[PET-MAD-S 1.6 (machine-learned potential)] rocksalt indium monoselenide (remark: doubtful: it includes the strain energy of another functional's geometry): energy difference ΔE with respect to the R3m phase = 126.3 meV/atom